an S vacancy with added 2 F near the interface of amorphous HfO2 on monolayer MoS2, 1.5 Å into the monolayer MoS2 from interface 1
functional: TASK
remark: one site in one model; a metastable level in HSE06; the defect moves or rebonds away from this site; includes a wider rearrangement of the stack; involves a charge at which the stack's own anions bond to each other; the same calculation in HSE06 missed its lab check
transition level above valence band of monolayer MoS2 (+2/+1): 1.08 eV